1. Mo2Cr3C2 (space group C2/m): DFT (r2SCAN) magnetic moment at the Mo site -0.06 Bohr magnetons
2. Y3Co2Pd (space group P4/mmm): DFT (r2SCAN) magnetic moment at the Co site 1.44 Bohr magnetons
3. CoMn5S8 (space group F-43m): DFT (r2SCAN) magnetic moment at the Co site -2.25 Bohr magnetons
4. Sr3CrSb2O9 (space group P-3m1): r2SCAN+U magnetic moment at the Cr site 2.65 Bohr magnetons, magnetic moment at the Sb site 0.03 Bohr magnetons
5. SrNpF6 (space group Fm-3m): r2SCAN+U magnetic moment at the Np site 2.58 Bohr magnetons
6. C10H10CuN4O6 (space group P21/c): r2SCAN+rVV10 magnetic moment at the Cu site 0.67 Bohr magnetons
7. CaPu2F7 (space group R-3m): DFT (r2SCAN) magnetic moment at the Pu site 4.71 Bohr magnetons
8. Ca2Mg2NiAs3 (space group P6_3/mmc): DFT (r2SCAN) magnetic moment at the Ni site 0.38 Bohr magnetons
9. CaFeV(P2O7)2 (space group P1): r2SCAN+U magnetic moment at the Fe site 4.05 Bohr magnetons, magnetic moment at the V site -1.54 Bohr magnetons
10. Mn2TaAl (space group Fm-3m): DFT (r2SCAN) magnetic moment at the Mn site 2.95 Bohr magnetons, magnetic moment at the Ta site -0.81 Bohr magnetons, magnetic moment at the Al site -0.08 Bohr magnetons
11. TiNb3 (space group Fm-3m): DFT (r2SCAN) magnetic moment at the Ti site 0.69 Bohr magnetons
12. Tl3Y2PuSe6 (space group C2/m): r2SCAN+rVV10 magnetic moment at the Pu site 4.82 Bohr magnetons